Computed values

When the etch step (*Si)GeF3 + HF(g) + H2O(g) → *SiH + GeF4(g) + H2O(g) (HF breaking the last Ge-Si back bond, with H2O as the proton's relay; once the site has reacted with 2 HF) on H-covered Si0.5Ge0.5(100) surface (2×1, 1 H on each dimer atom) (four-coordinate Ge site, Ge-F = 1.73/1.75/1.75 Å and Ge-Si = 2.39 Å in the initial state, 2.39 Å bond dissociates, 1.22 nm² periodic cell) is calculated with r2SCAN+rVV10 (remark: may include the relief of strain in an etched pit; one random arrangement of the alloy), the length of the new Si-H bond in the product is 1.49 Å.